Q: What does harmonic transition-state theory on r²SCAN+rVV10//rev-vdW-DF2 give for the reaction Al(C2H5)3* → Al(C2H5)2* + C2H5* on Al-terminated Al3Ti(110) precovered with 7.1 Br per nm² (1.4 nm² cell) (remark: the same calculation in rev-vdW-DF2 missed its lab check on clean surfaces' barriers; the layer has a lower arrangement that the search missed; the surface itself rearranges; the search may have missed a lower arrangement of the layer; may include a further rebuilding of the surface; only an estimate, as no saddle converged; may be too fast, as any rise to the separated fragments isn't counted)?
A: The log10 of the reaction probability per collision from the gas (300 °C, if the layer doesn't block it) is -12.5.

Task: estimate the r²SCAN-D4//ωB97X-D3(BJ) result for an intermediate of the gas-phase insertion ZrCl4 + SiHCl → Zr(SiHCl2)Cl3 (singlet, with both the old and the new bonds, off the path) (remark: not checked against measurements).
Answer: enthalpy at 298 K relative to the separated reactants -105.6 kJ/mol

Task: estimate the PBEsol + non-self-consistent spin-orbit coupling on rescaled r²SCAN geometries result for a free-standing 0.39 nm thick (111) film of TaC (Fm-3m) (3 atomic layers, both faces Ta-terminated, 300 K, current along [10-1]) (remark: not checked against measurements).
Answer: ballistic conductance per width 4.68 G₀/nm, ballistic conductance per cross-sectional area 0.943 ×10¹⁵ S/m², ratio to the bulk's ballistic conductance per area 0.873 and ratio to the bulk's conductivity (at the same constant relaxation time) 0.309

Q: What does r2SCAN give for Co substituting for Si at the Σ9 (221)[1-10] symmetric tilt grain boundary of fluorite CoSi$_2$ (solute coverage 0.79 atoms/nm²) (remark: a lower, rearranged form isn't counted; the functionals differ on the solute's moment)?
A: The magnetic moment of the Co solute is 1.03 μB.

Task: estimate the r²SCAN+rVV10 result for the reaction O-H* + O-AlBr2* → (O)2AlBr* + HBr (later ligand exchange; following O-H* + AlBr3 → O-AlBr2* + HBr; the grafted Al is bonded to one O and one OH of the surface) on amorphous SiO$_2$ with an areal OH density of 4.1 groups/nm² (surface supercell of 1.45 nm²) (remark: this method missed its lab check on barriers; one patch of a glass that a learned potential made).
Answer: activation barrier 1.36 eV

Q: What does ωB97X-D3(BJ) give for the gas-phase protolysis Ti(CH3)2Cp2 + HCOOH → Ti(HCOO)(CH3)Cp2 + CH4?
A: The Ti-C distance (reacting bond in the first reactant) is 2.14 Å, the Ti-C Mayer bond order (reacting bond in the first reactant) is 1.11, the Hirshfeld charge on the Ti in the first reactant is 0.34 e, the H-O distance (reacting bond in the second reactant) is 0.97 Å and the H-O Mayer bond order (reacting bond in the second reactant) is 0.95.

Task: estimate the r²SCAN+rVV10 result for GaN:Zn,Sn (12.5 and 12.5 cat%, respectively), layered hexagonal structure with the layers fixed flat (relaxed lattice parameters and positions (zero stress), one Ga$_{36}$Zn$_6$Sn$_6$N$_{48}$ SQS, no configurational averaging).
Answer: effective coordination number of N 3.5 and mean bond length of N 1.963 Å

Q: What does CCSD(T)//ωB97X-D3(BJ) give for the gas-phase dissociative ionization e⁻ + Nb(NMe2)2 → Nb(NMe2) + NMe2⁺ (rearranged) + 2 e⁻ (remark: not checked against measurements)?
A: The thermochemical threshold energy at 0 K is 9.49 eV.

Q: What does r2SCAN give for Be on Ga's site next to a vacancy of As in zinc-blende GaAs (F-43m) (charge +2, C3v symmetry, local vibrational mode: the 2nd highest of 2)?
A: The harmonic wavenumber is 315 cm-1 and the harmonic wavenumber (64-site cell, one k-point) is 316 cm-1.

Q: What does RPBE on r²SCAN geometries give for Zr-for-Ta substitution in amorphous TaC (averaged over sites) (remark: not checked against measurements; a learned potential made the glass; sites were chosen for an easy hop of the host's atom)?
A: The binding energy to a neighbouring Ta vacancy (positive if they attract) is 0.26 eV, the barrier to hop into a neighbouring Ta vacancy is 0.97 eV and the activation energy of the vacancy hop relative to Ta's own (barrier difference less binding) is -0.68 eV.

Q: What does r2SCAN give for the H-Y pair ($\mathrm{H_{i}}$–$\mathrm{Y_{La}}$) in A-La$_2$O$_3$ (charge -1, Cs symmetry, local vibrational mode: the 2nd highest of 4)?
A: The isotope shift of the harmonic wavenumber (D in place of the defect's H) is -258.2 cm-1 and the harmonic H/D wavenumber ratio (D in place of the defect's H) is 1.365.

Q: What does rev-vdW-DF2//r²SCAN+rVV10 give for the reaction Si-H* + TaF5 → Si-TaF4* + HF (ligand exchange on a hydrogen-ended surface) on H-saturated Si(100)-2×1 (two H per dimer, one on each Si) (simulation cell of area 1.18 nm²) (remark: not checked against measurements)?
A: The activation barrier (from the adsorbed state) is 1.62 eV, the transition-state energy (relative to the separated reactants) is 1.10 eV, the reverse barrier (from the adsorbed products) is 0.25 eV and the overall barrier (largest rise from any state to a later one, desorption included) is 1.62 eV.

Q: What does r²SCAN ΔSCF on r²SCAN+rVV10 geometries give for a surface Co atom (bonded to 9 Co, and to 2 O of the adsorbate; 0.3 Å above the adsorbate-free surface's top heavy atom) beside the adsorbed product of the step O2 → O* + O* (O2 dissociates at its O-O bond) on pristine Co(0001) (adsorbate coverage of 1.19 per nm²) (remark: its calibration, in a metal, may not carry over; the product may have lower forms; about the mean of a spin-split line)?
A: The core-level Co 2p3/2 binding energy (from the Fermi level, calibrated to one measured line) is 778.47 eV.

Q: What does r2SCAN give for Cr on the Al site ($\mathrm{Cr_{Al}}$) in rhombohedral perovskite LaAlO$_3$ (most stable geometry for each charge state) (remark: rough, as the host's stress is far from linear; the supercell may bias an open shell's anisotropy; not checked against measurements)?
A: The lowest principal value of the elastic dipole (positive if it expands the crystal) (charge +2, Fermi level at the valence band top) is 0.4 eV, the middle principal value of the elastic dipole (positive if it expands the crystal) (charge +2, Fermi level at the valence band top) is 2.5 eV and the highest principal value of the elastic dipole (positive if it expands the crystal) (charge +2, Fermi level at the valence band top) is 3.4 eV.

Task: estimate the RPBE//r²SCAN+rVV10 result for the removal of one surface atom as CCl4(g) on H-terminated 4H-SiC(000-1) (one H per top C) with 12.2 H per nm² replaced by Cl (cell area 0.98 nm²) (remark: not checked against measurements; a rebuilt layer, which a real surface needn't reach; an upper bound; on the hexagonally stacked one of this polytype's two terraces).
Answer: removal energy (at the easiest site found, with any ligands taken from the surface) 6.44 eV

Q: What does LC-ωPBE-D3(BJ)/SMD//B3LYP-D4 give for the aqueous cleavage of the Zn-O bond of Zn(OH)(H2O)2-OGa(OH)2(H2O) (a cluster model of an oxide of In, Ga, Zn or Sn, such as IGZO or ITO) by HF2⁻ (3 further explicit waters, etchant at 1 mol/L, a path on which the metal first binds the new group) (remark: this method missed its lab check; in ωB97M-V/SMD it lies below a neighboring minimum, so is no barrier from that side; includes the metal's uptake of water; the metal may hold too few waters; forms with a further bridge, which can be much lower, were left out)?
A: The Gibbs energy of the third transition state relative to the separated reactants (Zn-O breaks, 25 °C) is 2.2 kJ/mol.

Q: What does TASK give for the C interstitial near the SiO$_2$/4H-SiC(1-100) interface (amorphous SiO$_2$ side of interface 2, depth 5.1 Å, bound to 1 O and 1 Si in the +2 charge state, 1 O and 2 Si in the -2 state) (remark: one site in one model; a metastable level in HSE06; includes a wider rearrangement of the stack; the same calculation in HSE06 missed its lab check)?
A: The transition level above valence band of 4H-SiC (+1/0) is 0.74 eV.

Task: estimate the HISS result for O_i in a-Ga-Zn-O (Ga:Zn = 5:1) (averaged over sites) (remark: a learned potential made the glass; not checked against measurements; a lower hop is often missed).
Answer: lowest single-hop barrier (charge -2, the spare oxide ion moves on) 1.19 eV

Task: estimate the PBEsol ΔSCF on r²SCAN geometries result for F on O's site next to Ti on Hf's site in monoclinic HfO2 (P21/c) (charge +1, on the O site with 3 Hf at 2.04 to 2.14 Å, atom: Hf with 6 O at 2.03 to 2.21 Å and 1 F at 2.18 Å, 2.2 Å from the defect) (remark: such values missed their lab check, which had only other elements; the frozen core may make Hf's shifts 10 to 20% too large).
Answer: core-level Hf 4f binding-energy shift (relative to the perfect crystal) 0.49 eV

Q: What does HSE06 give for the Si-Li pair ($\mathrm{Si_{Ga}}$–$\mathrm{Li_{Ga}}$) in wurtzite GaN (P6$_3$mc) (charge 0, spin 1/2, about Cs symmetry, nucleus: N with 3 Ga at 1.94 Å, with the most spin)?
A: The net p spin on the atom (in its PAW sphere) is 0.519 electrons.

Task: estimate the HSE06 result for Re on the As site ($\mathrm{Re_{As}}$) in α-As$_2$Te$_3$ (C2/m) (Wyckoff position 4i, 6-fold coordinated by Te, average bond length 2.87 Å) (remark: this charge state isn't settled).
Answer: distance from the Re atom to its nearest neighbour, Te (charge +3) 2.56 Å, displacement of the Re atom from the lattice site (charge +3) 0.06 Å, distance from the Re atom to its nearest neighbour, Te (charge +1) 2.65 Å, displacement of the Re atom from the lattice site (charge +1) 0.11 Å, distance from the Re atom to its nearest neighbour, Te (charge 0) 2.67 Å and displacement of the Re atom from the lattice site (charge 0) 0.16 Å

Q: What does PBEsol on HSE06 geometries give for La on Zr's site next to a vacancy of O in monoclinic ZrO2 (P21/c) (charge -2, spin 1/2, on the O site with 3 Zr at a mean 2.09 Å, about C1 symmetry, nucleus: Zr with 6 O at 2.16 to 2.46 Å, with the most spin)?
A: The net spin on the atom (in its Voronoi cell) is 0.341 electrons.

Task: estimate the transition-state theory on r²SCAN+rVV10 result for the ligand transfer F* + SiBr4 → Br* + SiFBr3, which hands Br to a top Al atom (originally bonded to 4 F and 2 O) on amorphous AlOF (1.39 nm² cell) (remark: this method missed its lab check on barriers; a lower path may exist; one site of one small amorphous model; the barrier may be largely the molecule's release from another site; the starting site has a lower form).
Answer: log10 of the rate of crossing the barrier in s⁻¹ (from the gas at 1 Torr, per free site, 150 °C) -8.9, log10 of the rate of crossing the barrier in s⁻¹ (from the gas at 1 Torr, per free site, 250 °C) -7.2, log10 of the rate of crossing the barrier in s⁻¹ (from the gas at 1 Torr, per free site, 350 °C) -6.1, log10 of the rate constant of crossing the barrier in s⁻¹ (from the adsorbed state, 150 °C) -3.9, log10 of the rate constant of crossing the barrier in s⁻¹ (from the adsorbed state, 250 °C) -0.9 and log10 of the rate constant of crossing the barrier in s⁻¹ (from the adsorbed state, 350 °C) 1.1

Q: What does ωB97X-D3(BJ) give for gas-phase CH$_3$CH$_2$I activation by Mo(CH$_2$CHCHCH$_2$)$_2$ through oxidative addition to yield Mo(CH$_2$CHCHCH$_2$)$_2$(C$_2$H$_5$)I?
A: The activation entropy at 298 K and 1 bar (from separated reactants, singlet path) is -201.6 J/(mol K) and the zero-point contribution to the activation enthalpy (from separated reactants, singlet path) is 6.0 kJ/mol.